Benchmark for lithium niobate-type MgTiO3

Lattice constant c. In the lab it is 13.716 Å (LiNbO3-type, quenched from 21 GPa and 1600 °C, measured at ambient pressure, powder X-ray diffraction). Calculations give 13.7 Å with DFT-PBEsol, 13.73 Å with DFT-r2SCAN, 13.7 Å with DFT-HSE06 and 13.89 Å with DFT-PBE.

Lattice constant a. In the lab it is 5.077 Å (LiNbO3-type, quenched from 21 GPa and 1600 °C, measured at ambient pressure, powder X-ray diffraction). Calculations give 5.113 Å with DFT-PBE, 5.067 Å with DFT-r2SCAN, 5.06 Å with DFT-HSE06 and 5.068 Å with DFT-PBEsol.